Calculated properties

Sc<sub>2</sub>Pd<sub>3</sub>Sn (space group No. 164) by r²SCAN → states at the Fermi level 0.48 per eV per atom
LaAgSn2 (space group Cmcm) by r²SCAN → states at the Fermi level 0.40 per eV per atom
Y<sub>5</sub>Ru<sub>3</sub> (space group No. 140) by r²SCAN → states at the Fermi level 0.80 per eV per atom
Ti<sub>2</sub>Co<sub>3</sub>Ga (space group No. 164) by r²SCAN → states at the Fermi level 0.32 per eV per atom